Simulation summary

Q: What does DFT-r2SCAN give for LaScPS (R3m, No. 160) (fixed LaYPS cell)?
A: The phonon-limited in-plane resistivity ρab at 300 K is 25.52 μΩ-cm, the ρph(300 K) along c is 26.99 μΩ-cm, the electron-phonon coupling strength λ is 0.322 and the electronic mean free path ℓ at 300 K is 7.242 nm.